{"compound": "(11-20) rhombohedral InCdAsS surface", "space_group": "No. 160", "system": "6.3 Å film", "method": "HSE06", "computed direct gap E_g,dir [eV]": 1.920}
{"compound": "(1 0 0) monoclinic InCdCsP2 surface", "space_group": "No. 12", "system": "13.7 Å film", "method": "r2SCAN+SOC", "computed direct gap E_g,dir [eV]": 1.089}